DFT results

When initially bare Mo(110), after adsorbing 4.8 S per nm² (0.84 nm² cell) is calculated with r2SCAN+rVV10 (remark: this method missed its lab check on level shifts), the work function is 5.11 eV and the change in work function from the unmodified surface is 0.45 eV.
We ran DFT-r2SCAN on a near-interface C dangling bond with three Si back-bonds at SiO2 on both polar faces of 4H-SiC, in model 3 (0.7 Å into the 4H-SiC from interface 2, the C face, (000-1), of 4H-SiC against SiO2, total charge 0, reaction: C• + H2 → C-H + H) (remark: one path at one site in one model; only H's modes are counted; the same calculation in HSE06 missed its lab check) and found that its zero-point correction to the forward barrier (with hydrogen) is -0.109 eV, its zero-point correction to the forward barrier (with deuterium) is -0.077 eV, its zero-point correction to the reverse barrier (with hydrogen) is -0.079 eV, its zero-point correction to the reverse barrier (with deuterium) is -0.056 eV, its zero-point correction to the reaction energy (with hydrogen) is -0.030 eV and its zero-point correction to the reaction energy (with deuterium) is -0.021 eV.
When Si substituting for Ti at the (011) twin boundary in C54 TiSi2 (substituting on the most open Ti site, one antisite atom per 1.13 nm², with a the shortest axis and c the longest) is calculated with DFT-r2SCAN (remark: not checked against measurements), the segregation energy from a substitutional site in bulk TiSi2 (negative if bound) is -0.84 eV.
We ran r2SCAN+rVV10 on Sr-doped, O-deficient tetragonal HfO2 (P42/nmc) with Sr on 6.25% of cation sites and compensating vacancies on 3.12% of O sites (on a (001) polar-phase template at 0% epitaxial strain, in its own energetically favored orientation, one Hf30Sr2O62 quasirandom configuration) (remark: the tetragonal cell is distorted, and is tetragonal only on average) and found that its density is 10.064 g/cm³ and its effective polar phonon frequency is 263 cm-1.
When a ferroelectric Pca2_1 Hf0.5Zr0.5O2(001) film sandwiched between Mo(110) electrodes under short-circuit conditions (8 cation planes thick, ordered alloy, bcc Mo strained to fit the film, abrupt single-domain model, polarization counted from cubic fluorite, with 1/2 O removed and 1/2 N added for each outermost cation at its top interface, polarized toward the top interface) is calculated with HSE06 band edges on the r2SCAN+rVV10 line-up (remark: this method missed its lab check), the electron barrier (interface that the polarization points away from) is 2.04 eV, the electron barrier (interface that the polarization points toward) is 1.76 eV, the hole barrier (interface that the polarization points away from) is 3.74 eV and the hole barrier (interface that the polarization points toward) is 4.02 eV.
When BaPtSi (No. 198) (cell and coordinates from the r²SCAN meta-GGA) is calculated with r2SCAN + spin-orbit coupling, the ballistic conductance per area (across the (001) plane) is 0.157 ×10¹⁵ S/m², the ballistic conductance per area (across the (110) plane) is 0.165 ×10¹⁵ S/m² and the ballistic conductance per area (across the (111) plane) is 0.168 ×10¹⁵ S/m².
We ran ωB97M-V//PBE0-D3(BJ) on the gas-phase reaction SnMe3(OEt) → SnMe3(OH) + C2H4 (remark: not checked against measurements) and found that its reaction enthalpy at 298 K is 54.7 kJ/mol, its Gibbs energy of reaction at 298 K and 1 bar is 6 kJ/mol, its Gibbs energy of reaction at 500 K and 1 bar is -29 kJ/mol and its Gibbs energy of reaction at 700 K and 1 bar is -64 kJ/mol.
When a surface N atom (bonded to 2 H and Si, and to Si of the adsorbate; level with the adsorbate-free surface's top heavy atom) beside intact adsorbed SiF4 on β-Si3N4(0001) with 6.0 NH2 and 6.0 NH per nm² (coverage 0.67 per nm²) is calculated with HSE06 ΔSCF on r2SCAN+rVV10 geometries (remark: its lab check passed, but had no case like this), the core-level N 1s binding energy (from the vacuum level of the adsorbate-free surface, calibrated to one measured line) is 403.96 eV and the core-level N 1s binding-energy shift (relative to the substrate's own line) is 3.52 eV.
When layered h-AlN (constrained flat) doped with 4.17 cat.% Ca and with O on 4.17% of the anion sites (σ = 0, single SQS configuration, Al46Ca2N46O2) is calculated with r2SCAN+rVV10, the effective coordination number of Al is 4.6, the mean bond length of Al is 1.944 Å, the effective coordination number of Ca is 5.0, the mean bond length of Ca is 2.195 Å, the effective coordination number of N is 4.6 and the mean bond length of N is 1.950 Å.
We ran RPBE//rev-vdW-DF2 on the reaction Ru(C2H5)Cp(CO)2* → RuCp(CO)2* + C2H5* on Ru(0001) precovered with 5.0 O per nm² (supercell area of 1.59 nm²) (remark: the reactant is unbound in this method, so this means little) and found that its activation barrier from the adsorbed reactant is 0.97 eV.
When the band of the O-H stretch of hydrogen-bonded OH bonded to Si (the highest in wavenumber of 3 such; one mode per cell) at the reacting site before the step O-H* + HfCl4 → O-HfCl3* + HCl on amorphous SiO2 slab bearing 4.1 OH per square nanometer of surface (1.5 nm² surface cell) is calculated with DFT-PBEsol (remark: not checked against measurements; one small patch, and a learned potential made the glass; rough, from few k-points), the infrared intensity (per cell, summed over both in-plane directions) is 920 km/mol.
We ran B2GP-PLYP-D3(BJ)//ωB97X-D3(BJ) on the gas-phase dissociation CoMe(CO)4 → CoMe(CO)3 + CO (remark: not checked against measurements; a ground state's spin is unsure) and found that its bond dissociation energy at 0 K is 1.75 eV.
We ran RPBE on BN (F-43m) (in tension along [110], other stresses relaxed) (remark: not checked against measurements; in r2SCAN an instability sets in before the peak) and found that its engineering tensile strain at the peak stress is 20 %.
When the band of the Ge-Si stretch of SiH2 bonded to C and Ge (mixed with the motion of the slab's own bonds; one mode per cell) at the reacting site after the step SiH3CH3(g) → SiH2CH3* + H* (at the two atoms of one dimer (bare Si and bare Ge)) on pristine Si(001)(2×1) (2.4 nm² surface cell) is calculated with r2SCAN+rVV10 (remark: the product may have lower forms), the harmonic wavenumber is 354 cm-1 and the harmonic wavenumber with D in place of H is 338 cm-1.
We ran DFT-HSE06 on the C-Cu pair (C_O–Cu_i) in monoclinic HfO2 (most favourable atomic arrangement for each defect charge) (remark: the supercell may bias an open shell's anisotropy; not checked against measurements) and found that its transition level above the valence band top at a hydrostatic volume change of -1.5% (0/-1) is 2.921 eV, its transition level above the valence band top at a hydrostatic volume change of +1.5% (0/-1) is 2.859 eV, its transition level above the valence band top at -2% biaxial strain in the (001) plane (0/-1) is 3.009 eV, its transition level above the valence band top at +2% biaxial strain in the (001) plane (0/-1) is 2.835 eV, its transition level above the valence band top at -1% strain under uniaxial stress along [100] (0/-1) is 2.945 eV and its transition level above the valence band top at +1% strain under uniaxial stress along [100] (0/-1) is 2.815 eV.
We ran DFT-r2SCAN on an O atom (neighbours Ga at 1.87 Å (which has 4 O), Zn at 1.90 Å (4 O), In at 2.10 Å (5 O)) in amorphous InGaZnO4 (defect-free, quenched sample 2) (remark: not checked against measurements; a learned potential made the glass) and found that its initial-state O 1s binding-energy shift (relative to its element's mean in the defect-free film) is -0.21 eV.
We ran LAK on r2SCAN geometries on an O atom (bonded to 2 In and 3 Zn; 2.82 Å from the defect) at interstitial H (charge -1; as H on metal; nearest metals Zn at 1.8 Å, Zn at 1.9 Å, In at 2.1 Å, Zn at 2.9 Å and Zn at 3.0 Å) in amorphous In-Zn oxide (In:Zn = 1:3) (remark: such values missed their lab check; a learned potential made the glass; usually not the lowest form at this charge; the sign means little, as η is near 1) and found that its quadrupole coupling C_Q of ¹⁷O is 1.89 MHz.
When gaseous i-C4H10 (name: isobutane) is calculated with ωB97X-D3(BJ), the zero-point energy is 3.603 eV.
We ran a collision-limit estimate on ωB97M(2)//PBE0-D3(BJ) on the gas-phase reaction AsCl2(SMe) → AsCl2 + SMe (remark: not checked against measurements) and found that its log10 of an upper bound on the high-pressure rate constant in s⁻¹ (200 °C) is -8.3, its log10 of an upper bound on the high-pressure rate constant in s⁻¹ (300 °C) is -3.6 and its log10 of an upper bound on the high-pressure rate constant in s⁻¹ (400 °C) is -0.3.
When an O atom (of a hydroxyl; neighbours Ga at 1.91 Å (which has 4 O), Ga at 2.02 Å (4 O); H at 0.975 Å; 0.97 Å from the defect) at an O vacancy holding two H (charge +2; as one H on metal and a hydroxyl; the missing O was bonded to 3 Ga; nearest metals Ga at 1.6 Å, Ga at 2.0 Å, Ga at 2.7 Å, Ga at 3.4 Å and Ga at 3.4 Å) in a-GaZnO (Ga:Zn = 2:1) is calculated with r2SCAN ΔSCF (remark: a learned potential made the glass; includes a lasting rearrangement of the glass; without the cell's charged background, about 0.2 eV higher per unit of positive charge), the core-level O 1s binding-energy shift (relative to its element's mean in the defect-free film) is 1.76 eV.
We ran r2SCAN+rVV10 with PBEsol's Born charges and ε∞ on CaZrO3 crystallized in a perovskite lattice (monodomain epitaxial (111) film, misfit strain +2%, P21/c symmetry, a ≤ b ≤ c in pseudocubic notation, at 0 K and constant strain) (remark: not checked against measurements) and found that its lowest principal static permittivity is 30.4, its middle principal static permittivity is 31.5 and its highest principal static permittivity is 65.2.
We ran ωB97M-V//r2SCAN+rVV10 on the reaction O-[C3H7Cl2Si]* + MoO2Cl2 → O-MoOCl2(O[C3H7Cl2Si])* at a full inhibitor layer of trichloro(propyl)silane (bound by Si(nPr)Cl3 + H* → SiC3H7Cl2* + HCl; 2.7 per nm²) on amorphous Al2O3 surface bearing 7.2 OH groups per nm² (surface cell area 1.11 nm²) (remark: not checked against measurements; an unconfirmed saddle; one patch of a glass that a learned potential made; the slab has a lower form) and found that its transition-state energy (relative to the separated reactants) is 0.40 eV and its activation barrier (from the adsorbed state) is 1.16 eV.
We ran optB88-vdW//rev-vdW-DF2 on the elementary step *SiCl3OC(CH3)(CHC(CH3)(O)) → *acac + *SiCl3 over Si-terminated RhSi(011) (MnP-type cell with b < a < c) (acac: acetylacetonate) (remark: not checked against measurements; a lower, chelated state may have been missed) and found that its reaction energy (each species adsorbed separately) is -0.16 eV.
When Si3Ge (space group P-4m2) with 12.5% of the Ge atoms replaced by As (1.5×10²¹ cm⁻³) (ordered alloy, periodic dopants in charge state q = 0, undoped lattice parameters from r2SCAN, w/o SOC) is calculated with DFT-r2SCAN (remark: not checked against measurements; the sampled k-points may miss some valleys), the Fermi level above the conduction band edge (undoped host with as many electrons in jellium) is 0.534 eV.
When the reaction O-H* + GaEt3 → O-GaEt2* + C2H6 (first ligand exchange) on hydroxylated bixbyite In2O3(111), OH_br density = 3.4 nm⁻² (br = bridging) (1.78 nm² supercell) is calculated with transition-state theory on rev-vdW-DF2//r2SCAN+rVV10 (remark: r2SCAN+rVV10 missed its lab check on barriers), the log10 of the rate constant of crossing the barrier in s⁻¹ (from the adsorbed state, 100 °C) is 2.8, the log10 of the rate constant of crossing the barrier in s⁻¹ (from the adsorbed state, 200 °C) is 4.8, the log10 of the rate constant of crossing the barrier in s⁻¹ (from the adsorbed state, 300 °C) is 6.2 and the log10 of the rate constant of crossing the barrier in s⁻¹ (from the adsorbed state, 400 °C) is 7.1.
When a single Ag adatom on TiN(111), with a full layer of F in the places of the next N (unreacted with the surface) is calculated with RPBE (remark: the same calculation in r2SCAN+rVV10 missed its lab check; an idealized termination), the binding energy against the free atom (positive if bound) is 0.02 eV.
We ran optB86b-vdW on r2SCAN geometries on Na hopping between interstitial positions in ZrN (No. 225) (remark: not checked against measurements) and found that its migration barrier (in all three dimensions) is 1.27 eV and its solution energy at the highest saddle (against bulk Na) is 9.94 eV.
We ran r2SCAN+rVV10//rev-vdW-DF2 on SiI2CH3* → SiICH3* + I* on the Si-terminated TaSi2(10-12) surface (remark: not checked against measurements; the surface itself rearranges) and found that its reaction energy (each species adsorbed separately) is -0.47 eV.
When gaseous AsHI (name: hydridoiodoarsenic) is calculated with B2GP-PLYP-D3(BJ)//ωB97X-D3(BJ) (remark: not checked against measurements), the vertical ionization energy is 8.43 eV, the adiabatic ionization energy is 8.42 eV and the adiabatic electron affinity is 1.65 eV.
When the bcc Mo(110) / 9 atomic planes of O-terminated monoclinic MoO2(010) / bcc W(110) junction (layers named in order from the bottom, domain matching 12:3:12 in surface cells, strain within 3.8%, close-packed rows offset in azimuth by 12° then 12° relative to the preceding layer) is calculated with RPBE (remark: the same calculation in r2SCAN missed its lab check; an idealized interface; a layer is distorted or partly rebuilt; a lower structure may exist), the work of adhesion (between the lower Mo and the MoO2) is 2.12 J/m² and the work of adhesion (between the MoO2 and the upper W) is 2.22 J/m².
When the reaction Si-N + HF → Si-F + H-N of one molecule with one Si-N bond in Si-rich a-SiN:H with 13 at.% H (Si52N56H16 model) (one representative scissile bond of 1.71 Å making angles of 115° and 118° at N, first shells: 1 H and 3 N around the attacked Si, 3 Si around the leaving N) is calculated with r2SCAN+rVV10 (remark: the glass is a bond-switching model; rough, as the saddle's unstable mode wasn't resolved; the attacked bond doesn't fully break), the zero-point correction to the transition-state energy (relative to the free gas and the empty glass) is 0.09 eV.
We ran DFT-PBEsol on the (42-63) twin boundary in WC-type TaN (remark: not checked against measurements; a lower structure may exist) and found that its work of separation is 4.08 J/m².